| compound | case | theory | remark | greatest depth of the He (below the host's highest atom, negative above it) [Å] | greatest recoil energy of any of the slab's atoms [eV] |
|---|---|---|---|---|---|
| bare W(100) | one impact of a neutral 8 eV He atom, incident along the normal, on a line that passes 1.87 Å from W at the top and 0.60 Å from W 1.5 Å below the top, slab at 0 K | PBEsol molecular dynamics | not checked against measurements; the slab relaxed to another structure in this functional; one trajectory, not a mean | 0.31 | 0.48 |